Relaxed structures from a DFT study of these cases:
- N on O's site with added H near the interface of amorphous Al2O3 on amorphous In3GaZn2O8
- N on O's site near the interface of amorphous Al2O3 on amorphous In3GaZn2O8

They can include metastable forms and reference structures, such as a clean host or a free molecule. Learned potentials proposed many of the starting structures, and made any amorphous part.

A periodic cell (Al52Ga10HIn30NO157Zn20, charge +5, net moment 1 μB), relaxed in r2SCAN:
271
Lattice="11 0 0 0 11 0 0 0 26.1985" pbc="T T T"
O 0.323 10.047 0.228
O 7.554 9.458 0.292
In 8.256 3.454 0.502
In 2.59 3.774 0.656
O 5.571 7.154 0.662
Zn 6.91 0.209 0.838
Zn 3.578 0.369 0.782
O 9.259 5.122 1.07
Ga 5.772 5.269 1.065
In 3.497 7.462 1.094
In 9.416 9.111 1.116
O 6.026 3.171 1.21
O 1.347 7.715 1.163
O 3.893 5.231 1.433
In 0.117 6.014 1.387
Zn 0.097 2.436 1.614
O 3.298 9.683 1.735
O 9.245 2.22 1.841
O 3.336 2.055 1.928
Zn 1.364 9.711 1.939
O 1.081 4.003 2.268
O 9.492 7.466 2.412
O 5.891 0.102 2.509
O 0.892 0.814 2.603
Zn 8.512 5.712 2.749
O 8.91 10.496 2.692
O 6.578 5.628 2.797
In 5.367 2.119 2.853
O 4.035 7.292 3.175
Zn 4.187 5.227 3.4
Ga 2.379 1.553 3.462
In 4.402 9.528 3.509
Ga 10.393 0.126 3.573
O 0.275 9.435 3.6
Zn 9.005 2.678 3.675
O 0.63 6.517 3.658
O 7.241 1.962 3.975
O 9.572 4.487 4.124
Ga 10.247 7.744 4.104
O 4.755 3.571 4.248
In 7.363 10.728 4.235
O 3.627 0.436 4.284
In 0.735 4.467 4.323
Zn 2.399 7.178 4.266
O 6.205 8.989 4.33
In 6.443 6.934 4.529
O 10.164 1.453 4.826
O 2.672 5.348 4.845
O 1.822 2.619 4.882
O 8.57 7.119 5.012
O 3.082 8.778 5.213
Zn 1.301 9.482 5.243
In 6.502 2.798 5.705
O 6.9 4.902 5.721
O 8.866 10.198 5.756
O 10.921 8.102 5.871
Zn 4.409 0.494 6.03
In 3.352 3.854 5.991
O 6.431 0.537 6.095
In 8.972 5.034 6.068
O 5.301 6.992 6.309
Zn 1.288 1.603 6.495
O 4.643 2.372 6.624
O 0.17 4.733 6.61
O 1.103 10.693 6.683
In 9.424 0.929 6.774
O 8.391 2.889 6.86
In 8.866 8.408 6.857
Zn 0.433 6.616 7
In 4.035 8.357 7.104
Zn 5.896 5.47 7.275
O 2.215 2.992 7.627
O 9.357 6.434 7.614
O 4.314 10.416 7.684
O 1.925 7.754 7.753
Ga 0.95 9.394 7.974
O 10.962 1.708 8.053
O 4.215 4.781 8.071
O 7.162 8.837 8.077
In 6.489 10.86 8.111
In 0.408 3.725 8.534
O 10.239 9.001 8.519
In 4.067 2.639 8.614
O 8.434 0.635 8.713
In 7.818 2.823 8.894
O 6.859 4.799 8.917
O 5.935 1.806 9.037
Zn 8.533 5.758 9.199
O 4.32 8.159 9.342
Zn 1.007 0.826 9.52
Zn 2.411 7.441 9.624
O 1.706 9.983 9.554
O 9.558 4.078 9.659
In 3.787 10.294 9.857
O 2.905 1.371 10.002
In 4.941 5.295 9.97
In 6.611 8.354 10.011
Ga 10.181 8.173 10.17
O 5.943 10.373 10.273
O 8.548 7.285 10.387
O 1.391 3.977 10.462
O 0.616 7.064 10.454
O 4.471 3.414 10.722
In 8.982 0.312 10.753
O 10.789 1.461 10.932
Zn 5.882 1.901 11.028
O 7.87 2.135 11.004
O 3.223 6.272 11.024
Ga 2.754 2.88 11.143
O 6.095 6.551 11.109
O 9.857 9.519 11.371
In 9.322 3.458 11.673
In 1.344 5.633 11.78
In 4.511 7.639 12.032
O 3.643 9.605 11.959
Zn 7.961 6.629 12.165
O 6.257 8.692 12.524
Ga 0.105 1.244 12.732
O 5.256 1.315 12.727
Zn 5.561 10.459 12.737
O 2.043 2.233 12.758
O 8.233 4.824 12.773
O 9.412 0.351 13.044
O 2.77 4.262 12.984
Ga 9.815 9.349 13.288
O 10.453 2.888 13.354
In 2.266 9.323 13.416
O 8.671 7.837 13.506
N 2.11 3.257 13.641
O 0.287 5.558 13.611
O 0.481 8.314 13.589
O 1.093 0.023 13.661
O 3.691 7.151 13.847
Zn 4.224 5.204 14
O 5.729 4.044 14.051
Ga 5.82 2.189 14.219
Al 7.587 4.284 14.358
H 1.415 0.524 14.53
O 7.651 2.462 14.493
In 6.986 8.428 14.535
Al 10.801 4.127 14.556
Al 0.505 6.945 14.711
O 6.362 10.402 14.656
In 8.969 0.938 15.133
O 9.501 9.878 15.09
O 9.264 4.457 15.409
O 7.194 5.728 15.432
O 2.893 9.233 15.413
O 1.887 6.657 15.732
Al 3.566 7.513 15.732
O 1.748 0.897 15.843
O 5.242 1.564 15.923
O 10.224 7.119 15.905
O 4.035 5.661 15.967
O 5.548 7.641 15.951
O 0.764 4.15 16.06
Al 6.096 0.026 16.262
Al 8.753 6.163 16.256
O 10.344 2.104 16.395
O 2.983 3.294 16.434
Al 2.366 5.017 16.448
Al 9.806 8.8 16.407
Al 1.907 10.287 16.409
Al 1.3 2.441 16.535
Al 5.712 5.793 16.489
O 8.136 8.084 16.692
O 7.761 0.315 16.811
Al 4.524 2.768 17.044
O 0.37 9.558 17.003
Al 9.524 3.52 17.17
O 5.691 4.103 17.282
O 5.463 9.777 17.342
Al 6.517 8.223 17.494
O 8.793 5.149 17.747
O 3.568 7.804 17.709
O 7.975 2.812 17.839
O 6.482 6.378 18.034
O 2.718 10.475 18.017
Al 7.165 4.362 18.231
O 2.196 5.292 18.212
Al 4.07 9.373 18.334
Al 7.851 1.144 18.358
O 1.403 2.334 18.404
O 4.165 1.926 18.551
Al 0.676 9.571 18.759
O 10.346 3.482 18.936
Al 2.553 6.909 18.86
Al 2.575 1.063 18.987
O 6.426 0.556 19.199
Al 1.012 4.389 19.215
O 1.249 8.009 19.224
O 6.749 8.545 19.239
O 9.329 0.846 19.316
O 10.03 9.102 19.306
Al 10.875 1.784 19.416
O 0.857 0.158 19.534
O 10.968 5.775 19.51
Al 7.114 6.824 19.739
O 7.43 4.681 19.94
Al 9.326 5.052 19.881
O 8.824 6.816 20.035
Al 10.539 7.448 19.992
Al 5.075 1.51 20.076
O 4.423 9.343 20.106
Al 6.309 9.966 20.332
Al 9.384 10.368 20.332
O 3.388 6.686 20.398
O 3.285 0.886 20.589
O 1.871 4.199 20.807
O 5.863 6.364 20.897
O 5.894 2.79 21.032
O 0.484 1.92 21.117
O 7.894 10.21 21.12
Al 4.738 7.722 21.25
O 5.506 0.314 21.421
Al 6.089 4.606 21.379
Al 0.938 0.203 21.543
O 9.771 4.6 21.556
Al 2.918 5.459 21.579
O 2.012 9.786 21.563
Al 3.748 10.406 21.587
O 0.007 7.471 21.686
O 10.371 10.443 21.756
O 6.075 8.768 21.913
Al 1.357 3.052 22.099
O 4.326 4.574 22.195
Al 6.49 1.622 22.392
Al 1.61 8.146 22.403
Al 0.011 5.736 22.495
O 3.566 8.205 22.549
O 8.156 2.253 22.719
O 1.799 6.262 22.672
Al 7.436 9.538 22.699
O 7.14 4.831 22.859
O 2.765 2.469 23.036
Al 8.784 4.082 22.972
O 0.557 4.02 23.281
O 1.025 0.543 23.38
Al 10.321 9.938 23.439
O 3.927 10.877 23.359
O 8.879 8.851 23.48
O 6.928 0.047 23.578
Al 4.144 3.441 23.56
O 5.567 2.393 23.734
O 9.73 5.837 23.741
Al 2.648 0.917 23.91
O 0.69 8.843 23.87
O 4.942 6.363 24.118
Al 4.106 7.854 24.201
Al 8.594 1.561 24.316
Al 6.509 5.721 24.277
Al 9.188 7.328 24.443
Al 5.356 10.763 24.415
O 9.821 0.29 24.559
O 9.314 3.339 24.619
O 5.363 9.04 24.812
O 7.504 7.074 24.883
Al 0.051 3.816 24.952
O 4.004 3.38 25.342
O 2.771 8.017 25.323
Al 0.502 0.58 25.358
O 2.308 0.597 25.567
Al 5.691 2.583 25.631
O 6.579 4.562 25.616
Al 0.985 8.394 25.63
O 7.472 1.75 25.701
O 10.237 7.73 25.802
O 5.176 0.747 25.881
O 0.404 2.299 25.858
O 1.01 4.926 25.935
Al 6.531 8.195 25.861

A periodic cell (Al52Ga10HIn30NO157Zn20, charge +5, net moment 1 μB), relaxed in r2SCAN:
271
Lattice="11 0 0 0 11 0 0 0 26.1985" pbc="T T T"
O 0.327 10.044 0.222
O 7.55 9.454 0.291
In 8.257 3.453 0.502
In 2.597 3.771 0.668
O 5.566 7.152 0.663
Zn 6.913 0.208 0.836
Zn 3.582 0.371 0.791
O 9.266 5.117 1.071
Ga 5.773 5.268 1.067
In 3.494 7.462 1.095
In 9.417 9.106 1.109
O 6.031 3.169 1.211
O 1.345 7.711 1.157
O 3.897 5.227 1.449
In 0.127 6.004 1.397
Zn 0.104 2.429 1.611
O 3.303 9.682 1.736
O 9.251 2.217 1.832
O 3.346 2.055 1.942
Zn 1.368 9.712 1.933
O 1.09 3.991 2.277
O 9.51 7.458 2.402
O 5.894 0.102 2.508
O 0.905 0.81 2.601
O 8.918 10.493 2.68
O 6.587 5.626 2.794
Zn 8.524 5.708 2.752
In 5.377 2.12 2.857
O 4.039 7.299 3.175
Zn 4.202 5.224 3.415
Ga 2.383 1.553 3.474
In 4.409 9.53 3.51
Ga 10.4 0.121 3.564
O 0.284 9.431 3.595
Zn 9.017 2.687 3.664
O 0.649 6.508 3.66
O 7.255 1.964 3.965
O 9.598 4.488 4.124
Ga 10.264 7.737 4.093
In 7.375 10.729 4.228
O 3.627 0.431 4.299
O 4.775 3.562 4.268
In 0.762 4.458 4.338
Zn 2.412 7.171 4.272
O 6.214 8.991 4.327
In 6.462 6.937 4.521
O 10.182 1.467 4.797
O 1.848 2.614 4.906
O 2.697 5.34 4.857
O 8.588 7.12 4.996
O 3.075 8.785 5.218
Zn 1.295 9.484 5.252
In 6.525 2.801 5.699
O 6.932 4.903 5.717
O 8.893 10.213 5.734
O 10.931 8.097 5.864
Zn 4.423 0.532 6.033
In 3.388 3.857 6.023
O 6.433 0.534 6.073
In 9.002 5.032 6.067
O 5.28 6.965 6.266
Zn 1.337 1.598 6.531
O 0.215 4.742 6.621
In 9.502 0.935 6.75
O 4.69 2.387 6.678
O 1.009 10.704 6.673
O 8.426 2.889 6.837
In 8.905 8.418 6.833
Zn 0.453 6.628 7.013
In 4.042 8.354 7.079
Zn 5.908 5.467 7.253
O 2.266 2.966 7.649
O 9.383 6.446 7.598
O 4.33 10.443 7.694
O 1.909 7.79 7.783
O 7.167 8.833 7.985
Ga 0.934 9.431 8.006
O 10.993 1.735 8.086
O 4.234 4.775 8.068
In 6.51 10.864 8.084
O 8.451 0.631 8.644
In 0.481 3.747 8.553
O 10.24 8.993 8.569
In 4.094 2.641 8.687
In 7.854 2.836 8.861
O 6.886 4.826 8.906
O 5.977 1.784 9.08
Zn 8.58 5.767 9.189
O 4.37 8.117 9.224
O 1.726 10.075 9.533
Zn 1.086 0.934 9.585
O 9.598 4.098 9.609
Zn 2.423 7.442 9.638
In 3.805 10.282 9.825
In 4.961 5.353 9.943
In 6.598 8.239 9.866
O 2.942 1.459 10.151
Ga 10.209 8.154 10.228
O 6.034 10.245 10.279
O 8.566 7.266 10.405
O 1.417 3.949 10.492
In 8.998 0.282 10.64
O 0.674 7.102 10.58
O 4.58 3.475 10.747
O 10.758 1.463 10.948
O 7.988 2.148 10.972
O 3.291 6.297 10.972
Zn 6.012 2.125 11.068
O 6.121 6.585 11.139
Ga 2.856 3.004 11.349
O 9.816 9.536 11.393
In 9.457 3.489 11.615
O 3.693 9.557 11.84
In 1.49 5.608 11.88
Zn 7.961 6.609 12.209
In 4.524 7.543 12.18
Zn 5.628 10.373 12.345
O 5.615 1.205 12.668
Ga 10.997 1.214 12.746
O 8.279 4.759 12.779
O 6.171 8.639 12.771
O 2.665 4.108 12.863
N 3.478 1.446 13.014
O 9.479 0.306 13.201
O 10.715 2.981 13.263
Ga 9.79 9.333 13.327
O 1.423 0.319 13.411
In 2.338 9.37 13.394
O 8.654 7.836 13.523
O 0.275 5.706 13.625
O 0.47 8.522 13.746
O 3.282 7.428 13.771
O 3.514 1.851 14.098
O 5.825 3.694 14.099
Zn 4.076 4.367 14.07
Ga 6.137 1.805 14.344
H 1.529 0.646 14.409
Al 7.603 4.179 14.358
Al 10.795 4.242 14.493
O 7.881 2.382 14.581
In 7.064 8.617 14.636
Al 0.527 7.055 14.758
O 6.559 10.655 14.792
O 9.383 9.789 15.169
In 9.062 0.843 15.33
O 9.296 4.451 15.425
O 7.174 5.639 15.4
O 2.901 9.326 15.45
Al 3.515 7.545 15.635
O 4.015 5.609 15.688
O 1.614 0.899 15.798
O 1.861 6.709 15.836
O 0.865 4.112 15.879
O 10.206 7.115 15.944
O 5.507 7.625 15.896
O 5.38 1.543 16.099
Al 8.722 6.143 16.22
O 3.01 3.265 16.406
Al 2.384 5.022 16.386
Al 5.659 5.781 16.373
Al 1.862 10.316 16.412
Al 6.206 0.028 16.476
O 10.35 2.119 16.538
Al 1.272 2.454 16.537
Al 9.768 8.763 16.504
O 8.073 8.033 16.704
O 7.883 0.243 17.024
O 0.334 9.58 17.019
Al 4.536 2.756 17.082
Al 9.453 3.522 17.202
O 5.617 4.144 17.271
O 5.455 9.723 17.363
Al 6.442 8.147 17.507
O 8.757 5.159 17.736
O 3.579 7.779 17.696
O 7.901 2.84 17.874
O 6.429 6.343 18.005
O 2.688 10.502 18.022
Al 7.096 4.431 18.212
O 2.204 5.264 18.167
Al 4.026 9.363 18.32
O 1.395 2.386 18.422
Al 7.841 1.198 18.485
O 4.126 1.959 18.599
Al 2.533 6.894 18.822
Al 0.677 9.594 18.769
Al 2.548 1.087 19.018
O 10.314 3.507 18.951
O 6.367 0.558 19.194
Al 1.026 4.378 19.2
O 1.243 8.018 19.2
O 6.71 8.502 19.248
O 10.023 9.12 19.302
O 9.305 0.907 19.434
Al 10.857 1.815 19.441
O 0.835 0.19 19.531
O 10.987 5.778 19.497
Al 7.103 6.793 19.744
O 7.402 4.718 19.93
Al 9.329 5.052 19.861
O 8.826 6.817 20.003
Al 10.539 7.449 19.976
Al 5.039 1.514 20.106
O 4.392 9.348 20.096
Al 6.277 9.947 20.325
O 3.365 6.683 20.373
Al 9.376 10.373 20.352
O 3.253 0.888 20.621
O 1.872 4.198 20.801
O 5.84 6.364 20.905
O 5.895 2.789 21.039
O 0.483 1.933 21.135
O 7.87 10.191 21.105
Al 4.714 7.723 21.226
O 5.488 0.311 21.428
Al 6.074 4.608 21.383
O 9.757 4.609 21.545
Al 0.928 0.216 21.565
Al 2.909 5.465 21.568
O 1.988 9.786 21.556
Al 3.729 10.395 21.597
O 10.993 7.477 21.673
O 10.361 10.449 21.773
O 6.043 8.771 21.909
Al 1.363 3.065 22.106
O 4.314 4.576 22.192
Al 6.483 1.618 22.403
Al 1.592 8.148 22.395
Al 10.997 5.741 22.483
O 3.55 8.205 22.538
O 8.151 2.253 22.722
O 1.786 6.266 22.659
Al 7.411 9.534 22.691
O 7.13 4.832 22.859
Al 8.779 4.09 22.969
O 2.763 2.485 23.052
O 0.547 4.031 23.279
O 1.031 0.553 23.393
Al 10.297 9.924 23.448
O 3.914 10.873 23.368
O 8.855 8.844 23.473
O 6.912 0.043 23.572
Al 4.142 3.458 23.57
O 5.561 2.4 23.737
O 9.716 5.84 23.73
Al 2.653 0.932 23.923
O 0.677 8.84 23.866
O 4.927 6.354 24.121
Al 4.097 7.849 24.192
Al 8.602 1.571 24.318
Al 6.498 5.719 24.278
Al 9.174 7.325 24.441
Al 5.347 10.756 24.417
O 9.816 0.286 24.559
O 9.313 3.345 24.616
O 5.356 9.032 24.807
O 7.492 7.07 24.884
Al 0.052 3.816 24.953
O 2.766 8.016 25.317
Al 0.504 0.577 25.352
O 4.006 3.384 25.352
O 2.311 0.611 25.579
Al 5.693 2.582 25.633
O 6.577 4.561 25.617
Al 0.98 8.39 25.625
O 7.473 1.749 25.697
O 10.228 7.734 25.791
O 5.176 0.746 25.881
O 0.394 2.295 25.853
O 1.015 4.919 25.941
Al 6.523 8.194 25.862

A periodic cell (Al52Ga10HIn30NO157Zn20, charge +4, net moment 2 μB), relaxed in r2SCAN:
271
Lattice="11 0 0 0 11 0 0 0 26.1985" pbc="T T T"
O 0.323 10.046 0.227
O 7.55 9.455 0.292
In 8.248 3.453 0.514
In 2.592 3.771 0.674
O 5.56 7.154 0.657
Zn 6.91 0.209 0.841
Zn 3.575 0.376 0.794
O 9.264 5.119 1.065
Ga 5.77 5.271 1.07
In 3.489 7.468 1.097
In 9.415 9.107 1.121
O 6.024 3.166 1.214
O 1.34 7.713 1.155
O 3.893 5.232 1.442
In 0.129 6 1.412
Zn 0.099 2.425 1.627
O 3.301 9.687 1.739
O 9.244 2.221 1.84
O 3.339 2.058 1.938
Zn 1.366 9.716 1.941
O 1.085 3.993 2.281
O 9.513 7.456 2.404
O 5.899 0.107 2.507
O 0.904 0.808 2.613
O 8.925 10.495 2.689
O 6.591 5.634 2.785
Zn 8.528 5.701 2.759
In 5.372 2.119 2.871
O 4.034 7.304 3.169
Zn 4.197 5.234 3.411
Ga 2.387 1.555 3.481
In 4.412 9.533 3.516
Ga 10.403 0.112 3.594
O 0.291 9.427 3.602
Zn 9.019 2.681 3.68
O 0.652 6.507 3.652
O 7.252 1.968 3.972
O 9.597 4.489 4.121
Ga 10.266 7.732 4.099
In 7.381 10.734 4.243
O 3.661 0.453 4.288
O 4.777 3.58 4.258
Zn 2.415 7.18 4.287
O 6.228 8.989 4.307
In 0.762 4.46 4.352
In 6.471 6.937 4.527
O 10.182 1.467 4.813
O 2.698 5.348 4.846
O 1.853 2.619 4.902
O 8.592 7.121 4.994
O 3.092 8.796 5.218
Zn 1.3 9.47 5.269
In 6.533 2.799 5.717
O 6.939 4.907 5.705
O 8.919 10.212 5.729
O 10.937 8.089 5.859
Zn 4.435 0.525 6.044
In 3.403 3.883 6.026
O 6.455 0.532 6.087
In 9.009 5.031 6.075
O 5.276 6.977 6.261
Zn 1.351 1.606 6.539
O 0.211 4.747 6.609
O 4.687 2.387 6.659
O 1.052 10.705 6.682
In 9.505 0.928 6.781
O 8.439 2.893 6.836
In 8.908 8.423 6.846
Zn 0.456 6.633 7.035
In 4.061 8.378 7.106
Zn 5.928 5.491 7.253
O 2.262 3.003 7.623
O 9.392 6.453 7.596
O 4.34 10.454 7.694
O 1.925 7.795 7.766
O 4.242 4.781 8.031
O 7.17 8.818 7.997
Ga 0.962 9.438 8.019
O 0.014 1.722 8.09
In 6.526 10.862 8.113
In 0.491 3.739 8.559
O 10.259 8.999 8.551
O 8.469 0.631 8.673
In 4.086 2.639 8.672
In 7.865 2.85 8.864
O 6.897 4.831 8.876
O 5.986 1.808 9.056
Zn 8.573 5.783 9.188
O 4.377 8.177 9.257
Zn 1.091 0.892 9.603
O 9.626 4.132 9.597
O 1.756 10.006 9.577
Zn 2.417 7.546 9.655
In 4.936 5.343 9.924
In 6.604 8.276 9.918
In 3.851 10.346 9.886
O 2.956 1.423 10.039
Ga 10.201 8.183 10.221
O 6.077 10.291 10.267
O 8.567 7.283 10.398
O 1.404 3.917 10.509
O 0.654 7.112 10.546
In 8.938 0.32 10.731
O 4.551 3.466 10.716
O 8.005 2.224 10.937
O 3.274 6.338 10.935
O 10.778 1.44 10.962
Zn 5.982 2.088 11.045
O 6.119 6.541 11.095
Ga 2.846 2.992 11.399
O 9.807 9.545 11.399
In 9.502 3.505 11.605
In 1.464 5.638 11.838
O 3.761 9.607 11.914
In 4.531 7.552 12.136
Zn 7.97 6.61 12.187
O 6.271 8.554 12.646
Zn 5.7 10.358 12.592
O 5.974 1.174 12.658
Ga 0.023 1.201 12.762
N 3.32 1.634 12.76
O 2.65 4.248 12.845
O 8.324 4.775 12.781
O 9.428 0.342 13.144
O 10.709 2.963 13.284
Ga 9.806 9.335 13.325
In 2.37 9.382 13.431
O 8.71 7.8 13.535
O 1.311 0.223 13.554
O 0.253 5.7 13.614
O 0.494 8.494 13.711
O 3.364 7.45 13.788
O 3.671 1.893 13.914
Zn 4.038 4.468 14.034
O 5.814 3.874 14.052
Ga 5.943 2.009 14.269
Al 7.619 4.221 14.351
H 1.535 0.642 14.481
Al 10.802 4.241 14.492
O 7.761 2.434 14.647
In 7.043 8.436 14.599
Al 0.522 7.045 14.738
O 6.411 10.393 14.733
O 9.437 9.838 15.144
In 8.997 0.886 15.255
O 9.304 4.457 15.432
O 7.199 5.686 15.407
O 2.901 9.304 15.494
Al 3.52 7.532 15.649
O 4.014 5.614 15.727
O 1.86 6.697 15.815
O 1.678 0.904 15.886
O 0.86 4.113 15.892
O 10.219 7.126 15.946
O 5.506 7.603 15.927
O 5.348 1.52 16.035
Al 8.749 6.148 16.243
Al 6.141 10.968 16.346
O 3.007 3.273 16.427
Al 2.382 5.019 16.392
Al 5.667 5.766 16.383
Al 1.859 10.303 16.437
O 10.342 2.107 16.514
Al 1.28 2.459 16.544
Al 9.772 8.785 16.47
O 8.093 8.04 16.716
O 7.804 0.242 16.927
O 0.328 9.572 17.037
Al 4.533 2.726 17.057
Al 9.448 3.504 17.185
O 5.632 4.115 17.254
O 5.445 9.726 17.382
Al 6.453 8.156 17.506
O 8.76 5.143 17.747
O 3.577 7.759 17.716
O 7.903 2.819 17.871
O 6.436 6.33 18.012
O 2.666 10.461 18.066
Al 7.099 4.405 18.212
O 2.192 5.258 18.175
Al 4.024 9.344 18.33
Al 7.818 1.156 18.417
O 1.39 2.392 18.443
O 4.133 1.924 18.581
Al 2.529 6.88 18.835
Al 0.683 9.581 18.781
Al 2.543 1.076 19.012
O 10.3 3.492 18.954
O 6.383 0.541 19.217
Al 1.022 4.356 19.201
O 1.239 8 19.218
O 6.713 8.493 19.254
O 10.028 9.105 19.325
O 9.291 0.871 19.38
Al 10.837 1.801 19.433
O 0.822 0.186 19.542
O 10.985 5.758 19.512
Al 7.1 6.779 19.739
O 7.395 4.696 19.933
Al 9.326 5.032 19.858
O 8.822 6.798 20.006
Al 10.535 7.434 19.98
Al 5.044 1.497 20.097
O 4.393 9.334 20.109
Al 6.278 9.94 20.326
Al 9.367 10.366 20.346
O 3.363 6.671 20.387
O 3.248 0.883 20.619
O 1.867 4.187 20.81
O 5.839 6.354 20.906
O 5.88 2.779 21.042
O 0.457 1.93 21.137
O 7.868 10.185 21.113
Al 4.714 7.715 21.233
O 5.479 0.3 21.435
Al 6.07 4.598 21.381
Al 0.916 0.212 21.554
O 9.749 4.599 21.552
Al 2.902 5.454 21.576
O 1.978 9.781 21.557
Al 3.721 10.388 21.595
O 10.985 7.467 21.68
O 10.347 10.453 21.773
O 6.045 8.757 21.921
Al 1.347 3.056 22.107
O 4.309 4.567 22.201
Al 6.475 1.609 22.4
Al 1.586 8.141 22.396
Al 10.989 5.734 22.486
O 3.543 8.204 22.541
O 8.141 2.248 22.724
O 1.78 6.259 22.666
Al 7.41 9.528 22.697
O 7.122 4.825 22.862
Al 8.77 4.082 22.971
O 2.75 2.473 23.052
O 0.541 4.025 23.285
O 1.017 0.542 23.392
Al 10.299 9.931 23.448
O 3.904 10.865 23.37
O 8.856 8.847 23.479
O 6.909 0.039 23.576
Al 4.133 3.441 23.569
O 5.553 2.387 23.74
O 9.712 5.838 23.736
Al 2.639 0.92 23.921
O 0.673 8.838 23.867
O 4.925 6.361 24.116
Al 4.094 7.854 24.194
Al 8.592 1.569 24.322
Al 6.493 5.719 24.278
Al 9.173 7.326 24.444
Al 5.341 10.759 24.417
O 9.809 0.288 24.566
O 9.305 3.342 24.618
O 5.353 9.036 24.811
O 7.488 7.071 24.882
Al 0.042 3.817 24.961
O 2.762 8.021 25.318
Al 0.494 0.579 25.363
O 3.999 3.381 25.351
O 2.301 0.611 25.579
Al 5.685 2.58 25.638
O 6.569 4.561 25.618
Al 0.974 8.391 25.629
O 7.466 1.749 25.702
O 10.223 7.739 25.794
O 5.168 0.745 25.882
O 0.383 2.296 25.862
O 1.01 4.92 25.944
Al 6.522 8.196 25.862
